DFT results

Formula & Symmetry & Case & Functional & Remark & Result \\
\hline
Zr2GaC & P63/mmc & - & SevenNet-0 (machine-learned potential) & - & lowest optical phonon at the zone centre (negative if imaginary) 48.34 cm⁻¹ \\
triclinic CuC$_2$NH$_2$Br & P$\bar{1}$ & +1.2% equibiaxial strain in (010) & rev-vdW-DF2 & - & calculated smallest direct gap 1.075 eV \\
rhombohedral Sr$_4$N$_2$HI & R$\bar{3}$m & - & PBEsol & - & mean electron mass 0.70 m_e \\
orthorhombic CsKPt$_3$Se$_4$ & Fmm2 & - & revTPSS & doubtful & mean electron mass 0.80 m_e \\